Crystal  Symmetry  Case  Method  Remark  Result
monoclinic (P21/c) ZrO2 with Bi on 6.25% of the cation sites and compensating vacancies on 1.56% of the O sites  -  stress-free, one quasi-random Zr30Bi2O63 cell  DFT-HSE06  not checked against measurements  pseudocubic lattice parameter, shortest axis 5.167 Å; pseudocubic lattice parameter bpc, with apc ≤ bpc ≤ cpc 5.235 Å; longest pseudocubic lattice constant 5.340 Å
low-density amorphous SiO2 network  -  one NH3 molecule, most stable location in one simulation box, center-to-nearest-atom distance in undisturbed glass: 2.39 Å, shortest contact: N···Si 1.98 Å  PBE0-D3(BJ) on r2SCAN+rVV10 geometries  not checked against measurements; the glass is a bond-switching model  E_sol (vs. free gas, < 0 if bound) -0.82 eV
the gas-phase reaction BiH2(OSiMe3) → BiH + SiMe3(OH)  -  -  PBE0-D3(BJ)  not checked against measurements; the products need a change of spin  single-step barrier height in enthalpy at 298 K 151.4 kJ mol⁻¹; entropy of activation at 298 K and 1 bar (one step) -2 J/(mol K)
lone Ga atom on a substrate-free pristine 1T-SnS2 single layer  -  adsorbed state, relaxed  r2SCAN+rVV10  this method missed its lab check  vertical distance from the sheet midplane 3.25 Å
Zr-Ti-Ni compound ZrTi2Ni9  R-3m  DFT-r2SCAN optimised crystal structure  HSE06 + Boltzmann transport with a constant relaxation time  the same calculation in r2SCAN missed its lab check on Hall coefficients for a constant mean free path; the mean Hall coefficient's sign depends on the scattering that is assumed; so anisotropic that a polycrystal's value can lie far from the mean  ordinary low-field Hall coefficient RH for B ∥ a at 295 K (negative for electrons) -0.488 ×10⁻¹⁰ m³/C; low-field ordinary Hall coefficient RH at 295 K for B ∥ c 35.7 ×10⁻¹⁰ m³/C; direction-averaged ordinary low-field Hall coefficient RH at 295 K (negative for electrons) 11.6 ×10⁻¹⁰ m³/C
gas-phase reaction Pt(MeCp)Me3 + HF → Pt(MeCp)Me2F + CH4  -  -  transition-state theory on PBE0-D3(BJ)  not checked against measurements; the barrier from the reactants' complex may be much higher  log10 of the pseudo-first-order rate coefficient (s⁻¹) at 200 °C under 100 Pa of the co-reactant -12.7; log10 of the pseudo-first-order rate coefficient (s⁻¹) at 300 °C under 100 Pa of the co-reactant -10.0; log10 of the pseudo-first-order rate coefficient (s⁻¹) at 400 °C under 100 Pa of the co-reactant -8.1
NbSi2 (niobium silicide)  P6222  randomly located niobium vacancy defects (V_Nb), Nb-site fraction 37%, overall site fraction 12.2/100  DFT-PBEsol  -  root-mean-square displacement of atoms from their ideal lattice positions 0.24 Å; largest principal strain against the perfect crystal at equal volume (in any cell, uncertain by up to 2 points) 2.0 %
2H-MoSe2  P63/mmc  H on Se's site  DFT-HSE06  this charge state isn't settled  d_min(H–Mo), q = -2 1.97 Å; displacement of H from the lattice site in charge state -2 0.77 Å